Computed values

Eu-doped, O-deficient tetragonal Hf$_{0.5}$Zr$_{0.5}$O$_{2}$ (P42/nmc) with Eu on 18.8% of cation sites and compensating vacancies on 4.69% of O sites, cell and ions relaxed to zero stress, single Hf$_{13}$Zr$_{13}$Eu$_{6}$O$_{61}$ SQS cell; HSE06 on r2SCAN+rVV10 geometries (remark: not checked against measurements; the polar phase is strongly distorted; a more distorted form of the stress-free polar phase is lower; the tetragonal cell is distorted, and is tetragonal only on average; nearer to cubic than to tetragonal; 4f levels left out); highest occupied level relative to that of the polar Pca2_1 phase, aligned at the anions -0.01 eV; conduction band minimum relative to that of the polar Pca21 phase (aligned at the anions) 0.24 eV
antipolar orthorhombic (Pbca) ZrO2 with Eu on 6.25% of the cation sites and compensating vacancies on 1.56% of the O sites, stress-free, one quasi-random Zr30Eu2O63 cell; HSE06 on r2SCAN+rVV10 geometries (remark: not checked against measurements; 4f levels left out); highest occupied level relative to that of the polar Pca2_1 phase, aligned at the anions -0.10 eV; conduction band minimum relative to that of the polar Pca21 phase (aligned at the anions) -0.25 eV